* Mn2SbPSe6 (space group R3), -1.2% biaxial strain in the (0001) plane: rVV10 net magnetization 0.8 μB per atom
* BaO₆PbRuSr (space group I4̄): PBEsol net magnetization 0.2 μB per atom
* BaO₈SrV₄ (space group P2₁): r2SCAN net magnetization 0.6 μB per atom
* Fe6CoNi (space group Amm2), +1% biaxial strain in the (001) plane: PBEsol net magnetization 2.2 μB per atom
* Al₆CoNi₃Rh₂ (space group Pmm2): AM05 net magnetization 0.0 μB per atom
* O₅VW (space group Pmm2): r2SCAN net magnetization 0.1 μB per atom
* CCo₃Fe₃Ga₂ (space group P4mm), (001) in-plane biaxial strain of -0.5%: PBE net magnetization 0.8 μB per atom
* F₂O₃Rb₂V₂ (space group C2/m): r2SCAN net magnetization 0.0 μB per atom
* BiFe₂MnO₆ (space group R3): PBE+U (remark: not the ground state) net magnetization 1.2 μB per atom
* Co3Sn2S2 (space group R-3m), +0.5% biaxial strain in the (0001) plane: PBE+rVV10L+U net magnetization 0.4 μB per atom; vs experimental value: unstrained Co3Sn2S2 (shandite, R-3m): saturation moment per atom = 0.13 μB
* CoHgO₄Pb₂ (space group P4/mmm): PBE net magnetization 0.2 μB per atom
* F₇K₂Mn₂Rb (space group I4/mmm), (001) in-plane biaxial strain of +1.5%: vdW-DF (remark: not the ground state) net magnetization 0.8 μB per atom
* AuDyGe (space group P6₃mc): PBE net magnetization 1.6 μB per atom
* austenitic GaMnNi₂: PBE net magnetization 1.0 μB per atom; vs experimental value: saturation moment per atom = 1 μB (bulk samples)
* HfS₄V, two-dimensional (2D) nanosheet, under an in-plane biaxial strain of +1%: RPBE net magnetization 0.2 μB per atom
* AgCaF₆Fe (space group P3̄1c): r2SCAN net magnetization 0.6 μB per atom